Simulation summary

1. RbKNb₂O₆ in I4mm, no. 107: DFT-r2SCAN enthalpy of formation -2.73 eV atom⁻¹
2. Ta₇Mo in Cmmm, no. 65: PET-OMat-S (machine-learned potential) (remark: without LO-TO splitting) highest optical phonon frequency at Γ 186 cm⁻¹
3. CuPdAs in P4/nmm, no. 129: PET-MAD-S 1.6 (machine-learned potential) (remark: without LO-TO splitting) highest optical phonon frequency at Γ 204 cm⁻¹
4. Zn2Si in Fm-3m: DFT-HSE06 enthalpy of formation 0.12 eV atom⁻¹